DFT results

Compound; Symmetry; Case; Theory; Remark; Gaps to the conduction edge at other points (M) [eV]
Zr(Se1−xOx)2 (x = 0.0305); P-3m1; disordered solid solution; HSE06; The cell didn't keep the structure that is given, since its atoms moved up to 0.9 Å from their sites, so its values are those of a distorted form; 1.20